DFT results

Calculations on a Ga atom (bonded to 4 O at 1.84 to 1.91 Å) in amorphous In-Ga-Zn oxide (In:Ga:Zn = 3:1:2) (defect-free, quenched sample 3) with r2SCAN (remark: such values missed their lab check; a learned potential made the glass; the sign means little, as η is near 1) yield a quadrupole coupling C_Q of ⁷¹Ga of -14.5 MHz and a field-gradient asymmetry η of 0.94.
Calculations on a Ga atom (bonded to 5 O; 3.45 Å from the defect) at interstitial H (charge -1; as H on metal; nearest metals Ga at 1.7 Å, In at 2.0 Å, Ga at 2.7 Å, In at 3.3 Å and In at 3.3 Å) in amorphous In-Ga-O with In:Ga = 1:1 with HSE06 on r²SCAN geometries (remark: such values missed their lab check; a learned potential made the glass; usually not the lowest form at this charge) yield a quadrupole coupling C_Q of ⁷¹Ga of -18.9 MHz.
Calculations on a Ga atom (bonded to 5 O at 1.88 to 2.22 Å) in amorphous In-Ga-Zn oxide (In:Ga:Zn = 2:2:1) (defect-free, quenched sample 3) with HSE06 on r²SCAN geometries (remark: such values missed their lab check; a learned potential made the glass) yield a quadrupole coupling C_Q of ⁷¹Ga of -28.3 MHz.
Calculations on a Ga atom (bonded to 4 O; 2.84 Å from the defect) at an O vacancy (charge 0; the missing O was bonded to 1 In, 1 Ga and 1 Zn; nearest metals Ga at 1.5 Å, Zn at 1.7 Å, In at 2.1 Å, Ga at 2.8 Å and Ga at 3.3 Å) in InGaZnO4 in a low-density amorphous state at 5.53 g/cm³ with HSE06 on r²SCAN geometries (remark: such values missed their lab check; a learned potential made the glass) yield a quadrupole coupling C_Q of ⁷¹Ga of 15.6 MHz.